Computed values

Formula, Space group, Case, Method, Volumetric strain [%]
Li3NbO4, I4/mmm, at 6 GPa, r2SCAN, -4.719